Simulation summary

HSE12s gives Pt₂HfS₂Se₄ (No. 156) (at 1 GPa) a calculated smallest direct gap of 1.459 eV. mBJ gives ordered CdSnAs₀.₅Sb₁.₅ (No. 5) (remark: doubtful: the gap is so narrow that the bands may be crossed or inverted) a calculated smallest direct gap of 0.073 eV. HISS predicts that PbSr₃H₂ (No. 63) (on the lattice of Ca3PbH2) has a calculated smallest direct gap of 0.743 eV, a shear modulus (Hill average) of 26.88 GPa, a Young's modulus (Hill average) of 70.04 GPa, a Poisson's ratio (Hill average) of 0.303, a longitudinal speed of sound in a polycrystal of 4.040 km/s and a transverse speed of sound in a polycrystal of 2.148 km/s. LDA gives NaCdF3 (R3c) a calculated smallest direct gap of 3.178 eV. M08-SO gives Sc₃LaAs₄Se₄ (No. 6) (on the lattice of LaSc3As4Te4) a calculated smallest direct gap of 2.615 eV. LDA gives C₈H₆I₂N₂ (No. 29) a calculated smallest direct gap of 2.325 eV. r²SCAN predicts that CdSr₂O₂I₂ (No. 12) has a calculated smallest direct gap of 3.675 eV. GGA-PBEsol gives HgZn3S4 (P3m1) a calculated smallest direct gap of 0.826 eV. GW (G₀W₀@HSE06) gives B₄P₃As (No. 121) (-3% uniaxial strain along [001]) a calculated smallest direct gap of 1.709 eV. GW (G₀W₀@PBE) predicts that Ga₂Ca₃O₆ (No. 139) (+2% uniaxial strain along [100], other dimensions held) has a calculated smallest direct gap of 3.805 eV and a median energy of the optical transitions of 9.999 eV. HISS predicts that Pb₄GeS₂Se₃ (No. 166) (-1.5% biaxial strain in the (11-20) plane, other dimensions held) has a calculated smallest direct gap of 0.704 eV. HSE06+D3 predicts that ordered BiSbTe₁.₅S₁.₅ (No. 6) has a calculated smallest direct gap of 0.569 eV.